First-principles data

Task: estimate the DFT (r2SCAN) result for Ti2NbGa4 (space group I4/mmm, tetragonal).
Answer: ħω_p (intraband, unscreened) 3.05 eV, lowest principal unscreened plasma frequency 2.58 eV, lowest plasmon frequency 16.64 eV, solar absorptivity of the opaque material 48 %, visible transmittance T_vis at a film thickness of 10 nm 21 % and hyperbolic spectral bandwidth Δ(ħω) 0.00 eV

Q: What does DFT (r2SCAN) give for ScNbZn4 (space group F-43m, cubic)?
A: The number of electrons in occupied 3d states per Sc atom is 2.2, the scandium 3d band centre (filled states only, Fermi level at zero) is -1.49 eV, the number of electrons in occupied 4d states per Nb atom is 4.8, the niobium 4d band centre (filled states only, Fermi level at zero) is -1.55 eV, the number of electrons in occupied 3d states per Zn atom is 9.9 and the zinc 3d band centre (filled states only, Fermi level at zero) is -7.37 eV.